Simulation summary

formula  symmetry  system  method  remark  result
bare Cu(111) surface  -  C atom (bonded to H and C, and to 3 Cu of the surface; one of 2 alike) of intact adsorbed C2H2, coverage 1.14 × 10¹⁴ cm⁻²  r2SCAN ΔSCF on r2SCAN+rVV10 geometries  -  C 1s binding energy (referenced to the Fermi level, calibrated to one measured line) 283.55 eV
W  Pm-3n, cubic  calcium substitutional, most favorable crystallographically distinct site  r2SCAN  -  Ca Bader charge 1.06 e; Ca site moment, m(Ca) 0 μB; Ω_rel 5.3 Å3; d_min(Ca-W) 2.60 Å
bilayer MgBr2 (antiparallel, AbC AcB stacking)  -  stacking listed bottom to top, anions in uppercase  LDA  not checked against measurements  interlayer spacing d (between the facing atomic planes) 3.138 Å; Δφ (electrostatic potential in vacuum, above minus below) 0.3 mV; rigid-layer shear mode frequency 14.9 cm^-1; rigid-layer compressional mode frequency 31.8 cm^-1; avg. ESP at upper-layer atoms minus avg. ESP at lower-layer atoms -0.4 mV
α-cristobalite SiO2(101) with 4.9 single silanols per nm²  -  reaction O-W(NtBu)2(NMe2)* + H2O → O-W(NtBu)(NHtBu)(NMe2)(OH)* (addition across a double bond; following O-H* + W(NtBu)2(NMe2)2 → O-W(NtBu)2(NMe2)* + HNMe2; the grafted W is bonded to one O of the surface), 1.63 nm² cell  RPBE//r2SCAN+rVV10  not checked against measurements  adsorption energy E_ads of the reactant (negative = exothermic) -0.31 eV; reaction energy relative to the separated reactants -0.18 eV; reaction energy from separated reactants to product at the most stable site found -0.10 eV
pristine Mo(110)  -  band of the rock of CH3 bonded to Mo and Si (the 2nd highest in wavenumber of 3 such; 2 modes per cell) at the reacting site after the step SiMe3(NMe2) → SiMe3* + NMe2*, cell area 1.1 nm²  r2SCAN+rVV10  the product may have lower forms  portion of the band attributable to the stated motion 76 %
CH3CHI adsorbed on Ru(0001) precovered with 1.9 (EtCp) per nm²  -  1.59 nm² cell  optB88-vdW//rev-vdW-DF2  the same calculation in rev-vdW-DF2 missed its lab check on clean surfaces  ΔE_f (vs. CH4(g), HI(g), H2(g)) 2.02 eV
4H-SiC slab with a bare (11-20) face  -  surface C atom (bonded to H and 3 Si; level with the adsorbate-free surface's top heavy atom) beside reacted HF (split into F (on Si) and H (on C)), coverage 0.93 × 10¹⁴ cm⁻²  PBEsol ΔSCF on r2SCAN+rVV10 geometries  other products may be lower  C 1s binding energy (referenced to the vacuum level of the adsorbate-free surface, calibrated to one measured line) 288.77 eV; binding energy offset of the carbon 1s photoemission peak from the substrate's own peak 0.67 eV
interstitial H near the Si(001)/SiO2 interface  -  depth of 2.7 Å in amorphous SiO2 from interface 1, 1 O neighbor(s) in charge state +1, 1 Si neighbor(s) in charge state -1  HSE06  one site in one model; one charge is only metastable; its depth differs with its charge; this method missed its lab check  thermodynamic transition level ε(+1/0) relative to the Si valence band maximum 1.50 eV; E_CBM(Si) − ε(+1/0) -0.37 eV; +1/0 CTL referenced to the VBM of amorphous SiO2 5.14 eV; separation between the amorphous SiO2 conduction-band edge and the +1/0 trap level, E_C − E_t 2.33 eV